| Crystal | Case | Functional | Ti–N nearest-neighbour bond length for charge 0 [angstrom] | off-center displacement of Ti (charge state 0) [angstrom] | Ti–N nearest-neighbour bond length for charge -1 [angstrom] | off-center displacement of Ti (charge state -1) [angstrom] | Ti–N nearest-neighbour bond length for charge -2 [angstrom] | off-center displacement of Ti (charge state -2) [angstrom] |
|---|---|---|---|---|---|---|---|---|
| α-Si3N4 | point defect Ti_Si, at the 6c position, 4 × N at ⟨d⟩ = 1.74 Å | r²SCAN | 1.89 | 0.09 | 1.93 | 0.15 | 1.99 | 0.32 |